DFT results

SnGeTeSe (Pm) by r2SCAN+rVV10 (remark: doubtful: it includes the strain energy of another functional's geometry) -> excess enthalpy over a mechanical mixture of Pmn21 SnGeSe₂ and Pmn21 SnGeTe₂ 14.19 meV per atom